Calculated properties

Crystal; Space group; Case; Functional; Remark; Result
Os; P63/mmc; Nb migration by the vacancy mechanism, on Os's site, paired with a vacancy of Os; optB86b-vdW on r2SCAN geometries; not checked against measurements; "migration energy in the (001) plane 3.06 eV; upper bound on the barrier to 3D long-range migration, Em 3.17 eV; highest saddle-point energy for solute jumps, relative to the most stable solute–vacancy pair 2.04 eV; Eb(solute–vacancy), with Eb > 0 for attraction 0.14 eV"
diffusion of the pair of substitutional Cu and a vacancy on Ni sites in bulk NiAl; -; -; RPBE; the same calculation in r2SCAN missed its lab check; diffusion barrier 2.40 eV
ZrSi2; Cmcm; migration of the Mg interstitial, c < a < b setting; PBEsol on r2SCAN geometries; not checked against measurements; "migration energy in the (010) plane 1.12 eV; migration energy for three-dimensional diffusion 1.67 eV; solution energy at the highest saddle point, relative to bulk Mg 4.57 eV"
diffusion of the interstitial N in bulk fluorite NiSi2; -; -; RPBE; not checked against measurements; diffusion barrier 0.33 eV
RuSi; Pm-3m; migration of the Cd interstitial; DFT (r2SCAN); "not checked against measurements; sensitive to the numerical settings"; "migration energy for three-dimensional diffusion 3.03 eV; solution energy at the highest saddle point, relative to bulk Cd 11.15 eV"
TiSi; Pnma; Y migration by the vacancy mechanism, on Ti's site, paired with a vacancy of Ti, axes b < c < a; DFT (r2SCAN); "not checked against measurements; activation energies built on it missed their lab check"; "migration barrier Em (∥ [010]) 3.36 eV; upper bound on the barrier to 3D long-range migration, Em 3.87 eV; highest saddle-point energy for solute jumps, relative to the most stable solute–vacancy pair 2.95 eV"
TiC; Fm-3m; vacancy-assisted Cd migration, substituting for Ti, as a complex with a vacant Ti site; DFT (r2SCAN); "not checked against measurements; a lower path may be missing; activation energies built on it missed their lab check"; "migration energy for three-dimensional diffusion 4.76 eV; highest saddle-point energy for solute jumps, relative to the most stable solute–vacancy pair 4.53 eV"
Ni; -; vacancy-mediated Ag diffusion on the Ni sublattice, path: the lowest for long-range travel; RPBE; -; activation energy for migration 1.11 eV
NbSi2; P6222; migration of the Al interstitial; PBEsol on r2SCAN geometries; not checked against measurements; "migration energy for three-dimensional diffusion 0.69 eV; solution energy at the highest saddle point, relative to bulk Al 4.21 eV"
TiSi2; Cmcm; migration of the Be interstitial, axes a < c < b; RPBE on r2SCAN geometries; not checked against measurements; "migration barrier Em (∥ [001]) 2.18 eV; migration energy in the (010) plane 2.27 eV; migration energy for three-dimensional diffusion 2.57 eV; solution energy at the highest saddle point, relative to bulk Be 3.75 eV"
diffusion of the interstitial N along the coincidence interface of tetragonal MoSi2(110) with β-Si3N4(0001); -; coincidence-site match of 3:1 surface cells, θ = 29.9°, Si3N4 strain 3.1%, 2.8%; RPBE; "the same calculation in r2SCAN missed its lab check; an idealized interface"; "[-111] migration barrier 2.07 eV; in-plane diffusion barrier ⊥ [-111] 2.07 eV; excess migration barrier over bulk for the easiest direction 1.21 eV; migration barrier in the easiest direction minus the bulk's, plus the segregation energy -2.69 eV"
diffusion of the pair of substitutional Si and a vacancy on Al sites along the coincidence interface of Al3Sc(111) with Ti-terminated TiN(111); -; matched at 1:4 surface cells, rotated by 0°, TiN strained by -3.4% and -3.4%; RPBE; "the same calculation in r2SCAN missed its lab check; an idealized interface"; "[10-1] migration barrier 1.29 eV; [-12-1] migration barrier 1.29 eV; excess migration barrier over bulk for the easiest direction 0.30 eV; migration barrier in the easiest direction minus the bulk's, plus the segregation energy 0.07 eV"
IrSi; Pnma; Ga migration by the interstitial mechanism, axes b < a < c; PBEsol on r2SCAN geometries; not checked against measurements; "migration barrier Em (∥ [010]) 0.55 eV; migration energy in the (100) plane 1.17 eV; migration energy for three-dimensional diffusion 1.42 eV; solution energy at the highest saddle point, relative to bulk Ga 2.60 eV; true interstitial energy above the ground-state configuration on a host lattice site 0.34 eV; direct interstitial hopping barrier (no intermediate substitutional configuration) 1.54 eV"
diffusion of the pair of substitutional Si and a vacancy on Al sites along the (112)[1-10] symmetric tilt grain boundary in θ-CuAl2; -; -; RPBE; "not checked against measurements; the defect's lowest form includes an antisite, and might come apart; a lower path may exist"; "[1-10] migration barrier 1.17 eV; [11-1] migration barrier 1.13 eV; excess migration barrier over bulk for the easiest direction 0.43 eV; migration barrier in the easiest direction minus the bulk's, plus the segregation energy -0.62 eV"
diffusion of the pair of substitutional Ti and a vacancy on Ni sites along the (110) twin boundary in MnP-type NiSi; -; -; DFT (r2SCAN); not checked against measurements; "[001] migration barrier 2.42 eV; [1-10] migration barrier 2.59 eV; excess migration barrier over bulk for the easiest direction 0.17 eV; migration barrier in the easiest direction minus the bulk's, plus the segregation energy -1.17 eV"
Ag; Fm-3m; vacancy-assisted Ti migration, substituting for Ag, as a complex with a vacant Ag site; DFT (r2SCAN); not checked against measurements; "migration energy for three-dimensional diffusion 0.72 eV; highest saddle-point energy for solute jumps, relative to the most stable solute–vacancy pair 0.72 eV; Eb(solute–vacancy), with Eb > 0 for attraction 0.01 eV"
Ni3Si; Pm-3m; migration of the W interstitial; DFT (r2SCAN); not checked against measurements; "migration energy for three-dimensional diffusion 1.81 eV; solution energy at the highest saddle point, relative to bulk W 6.94 eV"
Zr; P63/mmc; vacancy-assisted Mg migration, substituting for Zr, as a complex with a vacant Zr site; RPBE on r2SCAN geometries; not checked against measurements; "migration energy in the (001) plane 0.72 eV; upper bound on the barrier to 3D long-range migration, Em 0.72 eV; highest saddle-point energy for solute jumps, relative to the most stable solute–vacancy pair 0.72 eV; Eb(solute–vacancy), with Eb > 0 for attraction 0.03 eV"
RuTi; Pm-3m; vacancy-assisted Ta migration, starting from Ta_Ru + V_Ru, lowest-energy pair with Ta moved to the Ti site; RPBE on r2SCAN geometries; "not checked against measurements; an upper bound; activation energies built on it missed their lab check"; "migration energy for three-dimensional diffusion 3.63 eV; highest saddle-point energy for solute jumps, relative to the most stable solute–vacancy pair 1.88 eV"
Ru2Al3; I4/mmm; vacancy-assisted Ir migration, substituting for Ru, as a complex with a vacant Ru site; DFT (r2SCAN); "not checked against measurements; activation energies built on it missed their lab check"; "migration energy in the (001) plane 3.55 eV; upper bound on the barrier to 3D long-range migration, Em 6.91 eV; highest saddle-point energy for solute jumps, relative to the most stable solute–vacancy pair 3.55 eV"
diffusion of the pair of substitutional Ag and a vacancy on Al sites in bulk L12 Al3Sc; -; -; RPBE; not checked against measurements; diffusion barrier 0.96 eV
MoP; P-6m2; vacancy-assisted Zr migration, substituting for Mo, as a complex with a vacant Mo site; DFT (r2SCAN); "not checked against measurements; a structure wasn't relaxed in its final electronic state; activation energies built on it missed their lab check"; "migration energy in the (001) plane 4.03 eV; upper bound on the barrier to 3D long-range migration, Em 5.37 eV; highest saddle-point energy for solute jumps, relative to the most stable solute–vacancy pair 2.95 eV"
MoN; Pnma; Li migration by the interstitial mechanism, axes b < c < a; DFT (r2SCAN); "not checked against measurements; the perfect host can distort, which makes this less sure"; "migration barrier Em (∥ [010]) 2.69 eV; upper bound on the barrier to 3D long-range migration, Em 3.66 eV; solution energy at the highest saddle point, relative to bulk Li 5.12 eV"
GaAs; -; vacancy-mediated Fe diffusion on the Ga sublattice, path: the lowest for long-range travel, charge -3; hybrid DFT (HSE06); -; activation energy for migration 2.00 eV